Computed values

With r²SCAN, we obtain for an O atom (bonded to 2 In and 2 Zn; 3.77 Å from the defect) at interstitial H (charge -1; as a hydroxyl; nearest metals Ga at 2.2 Å, In at 2.5 Å, Zn at 2.6 Å, Ga at 2.7 Å and Ga at 2.8 Å) in non-crystalline InGaZnO4 formed by cooling at 3 kelvin per picosecond (remark: not checked against measurements; a learned potential made the glass; it may ionize in a larger cell; metals trap two of the electrons, and in HSE06 such forms are almost never as stable as charge +1; includes a lasting rearrangement of the glass; without the cell's charged background, about 0.2 eV higher per unit of positive charge; with the core hole its sign may differ) an initial-state O 1s binding-energy shift (relative to its element's mean in the defect-free film) of -0.32 eV and an initial-state O 1s binding-energy shift (relative to the same atom without the defect) of -0.30 eV.